First-principles data

## reaction Ti(CH3)2Cp2(g) → TiC(s) + 7 C(s) + 4 CH4(g)
RPBE//rev-vdW-DF2 results
remark: this method missed its lab check, putting depositions too far uphill
ΔE_elec of reaction: -4.68 eV
reaction Gibbs energy at 200 °C with all gaseous species at partial pressures of 1 bar: -6.46 eV
reaction Gibbs energy at 300 °C with all gaseous species at partial pressures of 1 bar: -6.79 eV
reaction Gibbs energy at 400 °C with all gaseous species at partial pressures of 1 bar: -7.11 eV

## reaction WBr5(gas) + 5/2 CH3CH(CH3)OH(gas) ⟶ W(solid) + 5/2 CH3C(CH3)O(gas) + 5 HBr(gas)
rev-vdW-DF2 results
remark: this method missed its lab check, putting depositions too far uphill
ΔE_elec of reaction: 2.75 eV
reaction Gibbs energy at 200 °C with all gaseous species at partial pressures of 1 bar: -0.72 eV
reaction Gibbs energy at 300 °C with all gaseous species at partial pressures of 1 bar: -1.30 eV
reaction Gibbs energy at 400 °C with all gaseous species at partial pressures of 1 bar: -1.89 eV

## reaction TiCpCl3(g) + 2 SiH3CH3(g) → TiSi2(s) + CpH(g) + 2 CH4(g) + 3 HCl(g)
RPBE//rev-vdW-DF2 results
remark: this method missed its lab check, putting depositions too far uphill
ΔE_elec of reaction: 2.19 eV
reaction Gibbs energy at 200 °C with all gaseous species at partial pressures of 1 bar: 0.61 eV
reaction Gibbs energy at 300 °C with all gaseous species at partial pressures of 1 bar: 0.27 eV
reaction Gibbs energy at 400 °C with all gaseous species at partial pressures of 1 bar: -0.07 eV

## reaction 5 MoH2Cp2(g) + 3 SiH3N(CH3)2(g) → Mo5Si3(s) + 10 CpH(g) + 3 CH3NCH2(g) + 6 H2(g)
rev-vdW-DF2 results
remark: this method missed its lab check, putting depositions too far uphill
ΔE_elec of reaction: 1.85 eV
reaction Gibbs energy at 200 °C with all gaseous species at partial pressures of 1 bar: -6.23 eV
reaction Gibbs energy at 300 °C with all gaseous species at partial pressures of 1 bar: -7.84 eV
reaction Gibbs energy at 400 °C with all gaseous species at partial pressures of 1 bar: -9.42 eV

## reaction Ir(hfac)(CO)2(g) + 15/2 N2O(g) → Ir(s) + 5/2 CF2O(g) + 9/2 CO2(g) + 15/2 N2(g) + HF(g), hfac: hexafluoroacetylacetonate
RPBE//rev-vdW-DF2 results
remark: this method missed its lab check, putting depositions too far uphill
ΔE_elec of reaction: -19.68 eV
reaction Gibbs energy at 200 °C with all gaseous species at partial pressures of 1 bar: -25.19 eV
reaction Gibbs energy at 300 °C with all gaseous species at partial pressures of 1 bar: -26.23 eV
reaction Gibbs energy at 400 °C with all gaseous species at partial pressures of 1 bar: -27.29 eV

## reaction TiCpCl3(g) + 2 (CH3)3CNH2(g) → TiN(s) + CpH(g) + CH3C(CH2)CH3(g) + CH3C(CH3)NH(g) + CH3(g) + 3 HCl(g)
RPBE//rev-vdW-DF2 results
remark: this method missed its lab check, putting depositions too far uphill
ΔE_elec of reaction: 5.05 eV
reaction Gibbs energy at 200 °C with all gaseous species at partial pressures of 1 bar: 1.53 eV
reaction Gibbs energy at 300 °C with all gaseous species at partial pressures of 1 bar: 0.93 eV
reaction Gibbs energy at 400 °C with all gaseous species at partial pressures of 1 bar: 0.34 eV

## reaction Mo(C6H6)2(g) + 2 SiH3N(CH3)2(g) → MoSi2(s) + 2 C6H6(g) + 2 CH3NCH2(g) + 4 H2(g), per Mo(C6H6)2 consumed
r2SCAN+rVV10//rev-vdW-DF2 results
remark: this method missed its lab check, putting depositions too far uphill
ΔE_elec of reaction: -0.02 eV
reaction Gibbs energy at 200 °C with all gaseous species at partial pressures of 1 bar: -3.48 eV
reaction Gibbs energy at 300 °C with all gaseous species at partial pressures of 1 bar: -4.10 eV
reaction Gibbs energy at 400 °C with all gaseous species at partial pressures of 1 bar: -4.73 eV

## reaction 1/2 [Cu(iPr-amd)]2(g) → Cu(s) + CH3CH(CH3)NC(CH3)NC(CH3)CH3(g) + 1/2 H2(g), iPr-amd: N,N'-diisopropylacetamidinate
RPBE//rev-vdW-DF2 results
remark: this method missed its lab check, putting depositions too far uphill
ΔE_elec of reaction: 0.21 eV
reaction Gibbs energy at 200 °C with all gaseous species at partial pressures of 1 bar: -0.82 eV
reaction Gibbs energy at 300 °C with all gaseous species at partial pressures of 1 bar: -1.00 eV
reaction Gibbs energy at 400 °C with all gaseous species at partial pressures of 1 bar: -1.18 eV